First-principles data

* Be2AlGe2N5 (P21): r2SCAN ρ 4.57 g/cm³, energy relative to competing phases 21 meV per atom, E_coh 5.21 eV/atom